Computed values

[LDA] Rb4Na2PAs (P-6m2) (remark: doubtful: the gap is so narrow that the bands may be inverted): CBM effective mass = 0.11 m₀
[GGA-PBEsol] Na3AlAsP (C2/m): CBM effective mass = 0.16 m₀
[GGA-PBEsol] Ti2Pt2GeSi (R3m): CBM effective mass = 0.54 m₀
[r²SCAN] aluminium monoxycarbide (Al2CO) (P-4m2): CBM effective mass = 0.28 m₀
[LDA] InGaAl3Sb5 (Imm2): CBM effective mass = 0.04 m₀
[WC] K4CdBi2 (R-3m): CBM effective mass = 0.18 m₀
[optPBE-vdW] BeHg2Se3 (Cmc2_1) (remark: doubtful: the gap is so narrow that the bands may be inverted): CBM effective mass = 0.03 m₀
[MGGAC] K2Li2SSe (P4mm): CBM effective mass = 0.39 m₀
[r²SCAN] CsGaSe2 (C2): CBM effective mass = 0.32 m₀
[r²SCAN] BaMg2SeS2 (Immm): CBM effective mass = 0.43 m₀
[r²SCAN] RbLi2Sb (R-3m): CBM effective mass = 0.24 m₀
[r²SCAN] RbScSnBr6 (P312) (remark: doubtful): CBM effective mass = 8.26 m₀